a-SiO2 slab with 4.1 surface OH per nm², reaction O-[C8H11O2Si]* + HfCl4 → O-HfCl3* + [C8H11O2Si]Cl at a full inhibitor layer of trimethoxy(phenyl)silane (bound by SiPh(OMe)3 + H* → SiC8H11O2* + CH4O; 2.1 per nm²), less one molecule per cell,, 1.45 nm² slab cell, gas phase at 10 Pa | transition-state theory on ωB97M-V//r2SCAN+rVV10 (remark: not checked against measurements; one patch of a glass that a learned potential made; the reference layer relaxed to a lower form; the slab has a lower form; with estimated vibrations) | common logarithm of the net per-site reaction rate in s⁻¹ at 150 °C, competition from other reactions ignored: -15.3 | common logarithm of the net per-site reaction rate in s⁻¹ at 250 °C, competition from other reactions ignored: -10.0 | common logarithm of the net per-site reaction rate in s⁻¹ at 350 °C, competition from other reactions ignored: -8.0